First-principles data

optB88-vdW predicts that PtZn3 (Pmmn) has a computed Eg of 0.0 eV.
HSE06 gives the (110) surface of ScAg8Zn2 (C2/m) (4.0 Å film) a computed Eg of 0.0 eV.